Simulation summary

We ran DFT (PBEsol) on Mo₂Pd₂GeSi [Pmc2₁] and found that its minimum optical phonon frequency ω_min at the Γ point (imaginary modes negative) is 81.15 cm-1.